DFT results

CeF(OH)(H2O)5⁺ (aq), distorted capped trigonal prismatic, doublet by B3LYP-D4/C-PCM with no outer waters => Ce-F distance 2.227 Å, Ce–O distance to the hydroxido ligand 2.300 Å, shortest Ce–OH2 bond length 2.605 Å, longest Ce–O(aqua) distance 2.702 Å